HISS run on In2Ga2SbAs3 (P4mm) (remark: doubtful: the cell and its end members may not have kept one structure) finished: ΔE_mix vs. P4/nmm InGaSb2 and P4/nmm InGaAs2 = 3.956 meV atom⁻¹
HSE06 run on In2Ga2Sb3As (P4mm) (remark: doubtful: the cell and its end members may not have kept one structure) finished: ΔE_mix vs. P4/nmm InGaSb2 and P4/nmm InGaAs2 = 12.16 meV atom⁻¹